Formula; Symmetry; System; Functional; Remark; Result
surface reaction CH3CH2OH* → CH3CHOH* + H* on the (110) face of molybdenum with 1.1 preadsorbed C6H5CH3 per nm²; -; periodic surface cell of 1.75 square nanometres; harmonic transition-state theory on rev-vdW-DF2; "this method missed its lab check on clean surfaces' barriers; any barrier to entering the layer is left out"; log10(sr) at 300 °C, with sr the reactive sticking coefficient without blocking by the layer -1.9
near-interface Ga dangling bond with three As back-bonds at HfO2/GaAs(110); -; 1.0 Å into the GaAs from interface 1, the upper (110) face of GaAs against HfO2, total charge 0, reaction: Ga-H → bare Ga + H in a nearby bond; r²SCAN + transition-state theory with a kT/h prefactor; "one path at one site in one model; the bonds that change differ from those named; not checked against measurements"; "log₁₀ of the forward reaction rate (s⁻¹) including zero-point energy at 125 °C -8.1; log₁₀ of the forward reaction rate (s⁻¹) including zero-point energy at 400 °C 0.7; log10(k_reverse [s⁻¹]) at 125 °C, incl. ZPE 6.9; log10(k_reverse [s⁻¹]) at 400 °C, incl. ZPE 9.6"
F-bearing amorphous SiO2, rearranged; -; one impact of a neutral 5 eV O atom, normal incidence at 0 K, aimed 0.1 Å off the highest Si, the path missing an F 0.8 Å above the top by 0.89 Å and an Si 0.4 Å below the top by 0.10 Å, when the force on the projectile is largest; PBEsol on r²SCAN geometries; "not checked against measurements; one trajectory, not a mean; a learned potential made the glass"; potential energy U, with U = 0 for the slab at rest and the projectile infinitely far away 1.34 eV
diamond-cubic Ge; -; N-C pair (N_Ge–C_Ge), at the measured lattice, charge 0, spin 1/2, about C3v symmetry, nucleus: Ge with 1 C at 1.99 Å and 3 Ge at 2.47 to 2.50 Å, 1.99 Å from the atom with the most spin, mean of 3 alike; r²SCAN on HSE06 geometries; the isotropic part lacks core polarization; "isotropic ⁷³Ge hyperfine constant 9.51 MHz; ⁷³Ge dipolar hyperfine constant T (A∥ = a_iso + 2T) -0.62 MHz"
inward diffusion of B at the Si/Ti-terminated TiSi(210) surface; -; axes b < c < a, 1.0 B atoms/nm², from its most stable site on the surface to that up to 2.15 Å deep; r²SCAN+rVV10 on rescaled rev-vdW-DF2 geometries; "not checked against measurements; the saddle leads to a state with a displaced host atom; not the effective barrier, as the route passes a lower minimum that would trap the atom"; energy of the saddle point relative to the starting site, without zero-point energy 0.56 eV
adsorbate-free Ta(110); -; "C atom (in C14H17Ru; bonded to H and 2 C, and to 3 Ta of the surface) of reacted Ru(EtCp)2 (split into C14H17Ru (on Ta) and H (on Ta)), surface concentration Γ = 0.81 nm⁻²"; RPBE ΔSCF on r²SCAN+rVV10 geometries; "not checked against measurements; other products may be lower"; core-level C 1s binding-energy shift (relative to C bonded to H, 2 C and Ru in gaseous Ru(EtCp)2, the higher in binding energy of 2 such, after adding the adsorbate-free surface's work function) -0.57 eV
rutile GeO2; P42/mnm; interstitial Ar, with the pure elements as reservoirs; DFT-HSE06; "a lower state may be missing; the guest may have taken a host atom's site; not checked against measurements"; "formation energy with the Fermi level at midgap 11.13 eV; equilibrium charge state for a mid-gap Fermi level 2 e; formation energy at the VBM for charge state +2 7.35 eV"
the aqueous conversion of [ScF2(OH)(H2O)3] (octahedral, singlet) to [ScF2(OH)(H2O)4] (capped octahedral, singlet); -; balanced by liquid water; ωB97M-V/SMD//B3LYP-D4 with 12 explicit outer waters and a learned potential's vibrations; "not checked against measurements; unsure by about 10 kJ/mol"; ΔG°(25 °C) 11.0 kJ/mol
amorphous In-Ga oxide (In:Ga = 1:2); -; O atom (bonded to 3 In and 1 Ga at 1.93 to 2.35 Å), defect-free, quenched sample 3; HSE06 on r²SCAN geometries; "such values missed their lab check; a learned potential made the glass; the sign means little, as η is near 1"; ¹⁷O quadrupolar coupling constant C_Q 1.37 MHz
aqueous-phase silicon–germanium bond oxidation of Si(GeH3)3-GeH3 (a model cluster for SiGe) with H2O2 as the oxidant and F⁻ present; -; 3 extra waters included explicitly, relative to the preassociated etchant at 1 M, multistep oxidation path; LC-ωPBE-D3(BJ)/SMD//B3LYP-D4; "this method missed its lab check; the change with temperature is unreliable; ωB97M-V's barriers for Ge and SiGe are far above those from measured etch rates"; per-bond log10 TST rate (rate in s⁻¹) for 1 M preassociated etchant at T = 80 °C -10.4
gaseous MoO2Cl(OtBu); -; name: (tert-butoxo)chlorodioxomolybdenum; G0W0@ωB97X-D3(BJ)//ωB97X-D3(BJ); not checked against measurements; "binding energy of occupied level 7, counted from the highest, with levels of like energy grouped 13.5 eV; binding energy of occupied level 8, counted from the highest, with levels of like energy grouped 13.8 eV; binding energy of occupied level 9, counted from the highest, with levels of like energy grouped 14.0 eV; binding energy of occupied level 10, counted from the highest, with levels of like energy grouped 14.3 eV; binding energy of occupied level 11, counted from the highest, with levels of like energy grouped 14.4 eV; binding energy of occupied level 12, counted from the highest, with levels of like energy grouped 14.7 eV"
a-In–Ga–Zn–O with cation ratio In:Ga:Zn = 1:4:1; -; "Zn atom (neighbours O at 1.93, 1.99, 2.14 and 2.32 Å; H at 1.65 Å; nearest metal Zn at 2.65 Å; 1.65 Å from the defect) at interstitial H (charge -1; as H on metal; nearest metals Zn at 1.7 Å, Zn at 1.7 Å, Ga at 2.6 Å, Ga at 3.1 Å and In at 3.3 Å)"; LAK on r²SCAN geometries; "such values missed their lab check; a learned potential made the glass; usually not the lowest form at this charge"; "nuclear quadrupole coupling constant C_Q of ⁶⁷Zn 24.9 MHz; EFG tensor asymmetry 0.27"
MoP (molybdenum phosphide); P-6m2; V solute, element-rich limits at μi = μi(pure element) or where a vacancy formation energy reaches zero, other compounds neglected; optB86b-vdW on r²SCAN geometries; the same calculation in r2SCAN missed its lab check; "equilibrium activation energy Q for diffusion via Mo vacancies in the Mo-rich limit, measured from its lowest-energy site 6.18 eV; equilibrium activation energy for diffusion by the Mo vacancy mechanism, relative to its most stable site (P-rich limit) 4.81 eV"
oxygen vacancy with an added hydrogen atom near the interface of amorphous Al2O3 deposited on β-Ga2O3(-201); -; interface 1, 6.0 Å deep in β-Ga2O3; HISS; "one site in one model; the passivant doesn't stay bonded at the defect; its depth differs with its charge; not checked against measurements"; passivation reaction energy (negative if exothermic) exchanging atoms with H2 molecules (Fermi level at mid-gap of β-Ga2O3) -0.62 eV
HfO2; Pca21; La on Hf's site next to La on Hf's site, charge -1, spin 1/2, about C1 symmetry, nucleus: O with 3 Hf at 2.13 to 2.23 Å and 1 O at 2.25 Å, with the most spin; DFT-HSE06; "this charge is never the stable one; the defect's images may have set the spin's place; the electron may be partly the host's own"; "¹⁷O principal hyperfine coupling constant (smallest in magnitude) 24.3 MHz; ¹⁷O HFC principal value Aii (second largest in magnitude) 25.6 MHz; principal component of A(¹⁷O) with the largest absolute value -231 MHz; core contribution to the ¹⁷O Fermi contact term 73.5 MHz"
interstitial oxygen near the interface between amorphous La2O3 and the underlying amorphous SiO2; -; at a depth of 3.3 Å in amorphous La2O3 from interface 1, bonded to 3 La + 1 O for q = 0 and to 4 La for q = -2; TASK; "one site in one model; a metastable level in HSE06; the defect moves or rebonds away from this site; not converged with the cell's size; the same calculation in HSE06 missed its lab check"; -1/-2 trap level above the valence band edge of amorphous La2O3 0.41 eV
As-substituted beta-Ga2O3 (C2/m, Ga-site fraction 1.67%, dopant concentration 6.3×10²⁰ cm⁻³); -; dopants: neutral and periodic, site neighbors: 6 O, lattice: undoped r2SCAN, site symmetry: m, SOC: off; LAK on r²SCAN geometries; "not checked against measurements; another form is close in energy, and other methods may prefer it"; "doping-induced shift of the lowest level of the split conduction band edge -1.633 eV; spectral weight of the lowest level of the split conduction band edge 12 %; conduction band edge shift ΔEc on doping (second-lowest split level) 0.165 eV; spectral weight of the second-lowest level of the split conduction band edge 87 %"
breakdown of CCHCH2CCCHCHC* into CCH2CHC* and CCHCHC* on an Rh(211) surface carrying a preadsorbed O layer of 5.6 atoms per nm²; -; periodic surface cell of 1.07 square nanometres; harmonic transition-state theory on RPBE//rev-vdW-DF2; "the surface itself rearranges; the layer rearranges into a higher form than its reference, and a lower one may exist; the barrier may be too high, as the path starts above the reactants' lowest state; the saddle has no imaginary mode on a rigid slab; the search may have missed a lower arrangement of the layer"; "log₁₀ of the forward rate constant kf (s⁻¹) at 200 °C -2.5; log₁₀ of the forward rate constant kf (s⁻¹) at 300 °C 0.3; log₁₀ of the forward rate constant kf (s⁻¹) at 400 °C 2.2"
gas-phase dissociative electron attachment e⁻ + SnCl3(OMe) → SnCl2(OMe) + Cl⁻; -; -; CCSD(T)//ωB97X-D3(BJ); not checked against measurements; 0 K thermochemical limit for the reaction 0.11 eV
wurtzite AlN; -; N interstitial (N_i), μ_tot(q = +2) = 1 μB, μ_tot(q = +1) = 2 μB; DFT-r2SCAN; "one charge would lose its carrier to a band; from an extrapolated curve; such values missed their lab check"; "E_rel (q = +2, from the q = +1 geometry) 0.72 eV; Huang-Rhys parameter for charge state +2, from the relaxed geometry of charge state +1 16"
CH3CH2I(ads) → C2H5(ads) + I(ads) on the Cu(111) surface; -; -; rev-vdW-DF2; "this method missed its lab check; a structure isn't fully relaxed"; "activation energy (Ea) relative to the adsorbed reactant state 0.46 eV; transition-state energy referenced to the vapor-phase reactant -0.21 eV"
bare W(110); -; "W atom (in Cl3W; bonded to 3 Cl, and to 4 W of the surface) of the adsorbed product of the step WCl4* → WCl3* + Cl* (earlier: WCl5 dissociates at its bond to Cl), coverage 0.88 per nm²"; RPBE ΔSCF on r²SCAN+rVV10 geometries; "not checked against measurements; the product may have lower forms; less sure for a transition metal in a compound"; W 4f7/2 BE shift from W with 6 bonded F neighbors in WF6 vapor (WF of the adsorbate-free surface added) -9.18 eV
alpha-Al2O3; R-3c; Hf-Hf pair (Hf_Al–Hf_Al), charge 0, spin 1, about Ci symmetry, nucleus: Al with 6 O at 1.77 to 2.03 Å, 3.32 Å from the atom with the most spin, mean of 2 alike; DD-PBE0 on HSE06 geometries; "the ground state is unsure; the isotropic part lacks core polarization"; "a_iso(²⁷Al) 13.9 MHz; ²⁷Al dipolar hyperfine coupling b (A∥ = a_iso + 2b) 0.92 MHz"
added Ag atom in a-Al3O3N; -; charge state +1, averaged over cells; PBEsol on r²SCAN geometries; "not checked against measurements; a learned potential made the glass; a lower path may be missing"; overall barrier to travel 10 Å from the most stable position 2.39 eV
OH-terminated amorphous InGaZnO4 (6.9 OH nm⁻²); -; "C atom (in C8H19N2Ta; bonded to 3 H and C; one of 5 alike) of the adsorbed product of the step O-H* + O-Ta(NtBu)(NEt2)2* → (O)2Ta(NtBu)(NEt2)* + HNEt2 (earlier: Ta(NtBu)(NEt2)3 binds at O-H and loses NEt2 as HNEt2), surface concentration Γ = 0.86 nm⁻²"; HSE06 ΔSCF on r²SCAN+rVV10 geometries; "not checked against measurements; one small patch, and a learned potential made the glass; the surface is metastable, as it has a lower form; the product may have lower forms"; core-level C 1s binding-energy shift (relative to C bonded to 3 H and C in gaseous Ta(NtBu)(NEt2)3, C-C 1.53 Å) -0.78 eV
NiSi2 (nickel silicide); Fm-3m; fluorite structure, uniaxial tension along [100], all other stress components relaxed; DFT-r2SCAN; past the first instability in r2SCAN; "energy relative to the unstrained structure at 55% tensile strain 753.0 meV per atom; energy relative to the unstrained structure at 57.5% tensile strain 804.7 meV per atom; energy relative to the unstrained structure at 60% tensile strain 856.8 meV per atom; energy relative to the unstrained structure at 62.5% tensile strain 908.9 meV per atom; energy relative to the unstrained structure at 65% tensile strain 960.9 meV per atom; energy relative to the unstrained structure at 67.5% tensile strain 1012.6 meV per atom"
amorphous Ga-Zn-O with Ga:Zn = 5:1; -; Ga atom (bonded to 5 O at 1.86 to 2.13 Å) (the lower in coupling of 2 such), defect-free, melt-quenched sample 8; DFT-r2SCAN; "such values missed their lab check; a learned potential made the glass"; "⁷¹Ga NMR quadrupolar coupling parameter C_Q -16.5 MHz; EFG tensor asymmetry 0.54"
Fd-3m Ge_(1−x)Zn_x with x = 0.781% (3.4×10²⁰ substitutional Zn atoms per cm³); -; periodically doped with neutral impurities, r2SCAN cell parameters from before doping, excluding SOC, CB edge read at the L point; TASK on r²SCAN geometries; not checked against measurements; "unfolded spectral weight at the Fermi wave vector kF 66 %; Zn contribution to the band at the Fermi level 5.0 %; contribution of the replaced host atom to the band at the Fermi surface before doping 0.8 %"
amorphous InGaZn4O7 capped with amorphous Al2O3; -; "O atom (bonded to 2 Al at 1.85 to 1.98 Å and 2 Zn at 2.03 to 2.05 Å; 2.2 Å from the defect's centre; 0.3 Å into the amorphous Al2O3 from the interface) at an O vacancy (charge +2; 0.1 Å into the amorphous Al2O3 from the interface) in a stack"; r²SCAN ΔSCF on HSE06 geometries; "atoms' shifts narrowly missed their lab check; one small model of the interface; includes a wider rearrangement of the stack"; O 1s CLS vs. the same atom with the defect absent 0.95 eV
antipolar orthorhombic (Pbca) Hf0.5Zr0.5O2 with Al on 6.25% of the cation sites and Cl on 3.12% of the anion sites; -; stress-free, one quasi-random Hf15Zr15Al2O62Cl2 cell; DFT-r2SCAN; not checked against measurements; relative energy with respect to the ferroelectric Pca2_1 phase 12.5 meV per formula unit
a-In–Ga–Zn–O with cation ratio In:Ga:Zn = 1:3:6; -; mean spectrum of 8 random O atoms, undefected host, quenched structure no. 6, broadening width 1 eV, energies corrected to reproduce the experimental peak in ZnO; r²SCAN with half a core hole; "not checked against measurements; a learned potential made the glass"; height of the only peak in the O K-edge absorption cross-section 1.10 Mb
Mg3CdTe4 (magnesium cadmium telluride); P-43m; substitutional Ti impurity at the Mg site (Ti_Mg), alloy with an ordered atomic arrangement; r²SCAN+rVV10; -; "nearest-neighbour Ti–Te distance, charge state +2 2.65 Å; Δr(Ti) from the lattice site, q = +2 0.01 Å; nearest-neighbour Ti–Te distance, charge state +1 2.72 Å; Δr(Ti) from the lattice site, q = +1 0.01 Å; nearest-neighbour Ti–Te distance, charge state 0 2.80 Å; Δr(Ti) from the lattice site, q = 0 0.00 Å"